Relaxed structures from a DFT study of the aqueous oxidation of the Si-C bond of Si(OH)F2-CH2SiH3 (a cluster model of SiC or SiCO) by peracetic acid; 3 further explicit waters, multistep oxidation

They can include metastable forms and fragments. Learned potentials proposed many of the starting structures.

The reactants' complex (3 C, 2 F, 16 H, 7 O and 2 Si atoms, singlet), relaxed in B3LYP-D4 in a continuum of water:
30
pbc="F F F"
O 2.142 -0.32 0.07
Si 0.985 -0.997 0.965
F -0.199 -1.525 0.006
F 1.55 -2.368 1.607
C 0.333 0.097 2.272
Si -0.806 -0.665 3.563
O -0.341 1.682 -1.968
O -1.11 1.45 -0.781
C -2.158 0.629 -1.003
C -2.951 0.445 0.256
O -2.398 0.133 -2.083
O 2.768 -1.294 -2.235
O 0.478 -0.586 -3.49
O 1.931 2.268 -0.853
H 2.102 1.408 -0.405
H -0.205 0.922 1.774
H 1.192 0.548 2.799
H -0.043 -1.593 4.435
H -1.394 0.407 4.404
H -1.907 -1.422 2.918
H 0.54 1.967 -1.544
H -2.916 -0.62 0.532
H -3.998 0.711 0.046
H -2.566 1.054 1.081
H 2.859 -2.259 -2.23
H 1.934 -1.107 -2.744
H 0.096 0.131 -2.939
H 2.429 -0.739 -0.814
H 1.85 2.921 -0.14
H -0.2 -1.278 -3.498

The products' complex (3 C, 2 F, 16 H, 7 O and 2 Si atoms, singlet), relaxed in B3LYP-D4 in a continuum of water:
30
pbc="F F F"
O -1.307 2.158 -0.608
Si -2.307 0.998 -0.127
F -3.022 1.377 1.258
F -3.512 1.029 -1.185
C 0.884 -0.535 -2.086
Si 0.05 0.211 -3.609
O 0.036 -1.541 -1.504
O 1.406 -0.483 1.659
C 0.486 -0.134 2.396
C -0.286 -1.064 3.281
O 0.107 1.131 2.483
O 1.524 -2.853 0.321
O 1.127 2.561 0.463
O -1.729 -0.479 0.06
H -0.403 2.294 -0.224
H 1.108 0.257 -1.347
H 1.849 -0.98 -2.385
H -1.33 0.647 -3.281
H 0.841 1.38 -4.069
H -0.021 -0.796 -4.699
H 0.573 -2.088 -0.87
H -0.067 -2.107 3.024
H 0.008 -0.875 4.327
H -1.362 -0.86 3.197
H 1.514 -2.095 0.953
H 1.032 -3.561 0.764
H 1.397 3.487 0.572
H 1.852 2.127 -0.017
H 0.608 1.69 1.823
H -1.056 -0.897 -0.572

An intermediate (3 C, 2 F, 16 H, 7 O and 2 Si atoms, singlet), relaxed in B3LYP-D4 in a continuum of water:
30
pbc="F F F"
O -0.756 2.007 0.588
Si 0.437 1.665 -0.559
F 0.664 3.328 -0.869
F 1.966 1.572 0.05
C 0.127 1.24 -2.353
Si 1.684 0.895 -3.334
O 0.22 -0.124 -0.22
O 0.404 -0.427 1.176
C 0.997 -1.606 1.414
C 1.551 -2.385 0.269
O 1.021 -1.946 2.591
O -1.312 -0.772 3.757
O -2.246 -1.287 -0.202
O -2.406 0.395 1.732
H -0.934 2.951 0.717
H -0.393 2.084 -2.836
H -0.516 0.35 -2.45
H 1.362 0.613 -4.758
H 2.406 -0.284 -2.788
H 2.612 2.056 -3.3
H -1.359 -0.923 -0.445
H 0.728 -2.697 -0.391
H 2.078 -3.265 0.655
H 2.225 -1.754 -0.329
H -0.445 -1.143 3.478
H -1.109 -0.157 4.479
H -2.472 -0.32 0.999
H -2.824 -1.098 -0.957
H -1.75 1.075 1.341
H -1.959 -0.045 2.545

An intermediate (3 C, 2 F, 16 H, 7 O and 2 Si atoms, singlet), relaxed in B3LYP-D4 in a continuum of water:
30
pbc="F F F"
O -0.177 -0.888 0.645
Si -0.331 0.985 0.527
F -0.18 2.667 0.536
F -0.422 0.946 2.196
C -2.137 0.899 -0.016
Si -3.385 0.93 1.37
O 0.191 0.887 -1.232
O 1.61 0.773 -1.439
C 2.258 0.828 -0.299
C 3.734 0.73 -0.38
O 1.612 0.948 0.755
O -0.17 -2.441 -1.459
O -0.879 -0.574 -3.322
O 1.665 -1.902 2.242
H -0.177 -1.458 -0.191
H -2.321 -0.018 -0.6
H -2.36 1.749 -0.682
H -4.776 0.901 0.834
H -3.268 2.161 2.198
H -3.245 -0.244 2.271
H 1.336 -2.09 3.135
H 4.071 0.653 -1.42
H 4.168 1.619 0.102
H 4.048 -0.157 0.192
H -0.819 -3.154 -1.355
H -0.499 -1.89 -2.213
H -1.835 -0.43 -3.396
H 0.508 -1.264 1.275
H 2.36 -1.236 2.37
H -0.577 0.07 -2.643

A reactant or product on its own (1 C, 2 F, 6 H, 2 O and 2 Si atoms, singlet), relaxed in B3LYP-D4 in a continuum of water:
13
pbc="F F F"
O 1.669 2.352 -1.218
Si 0.304 1.504 -1.22
F -0.977 2.433 -0.98
F 0.128 0.966 -2.712
O 0.322 0.308 -0.152
C -0.773 -0.563 0.227
Si -0.113 -1.913 1.374
H 2.053 2.699 -0.397
H -1.224 -1.014 -0.673
H -1.555 0.028 0.733
H 0.924 -2.707 0.669
H -1.242 -2.796 1.762
H 0.482 -1.297 2.587
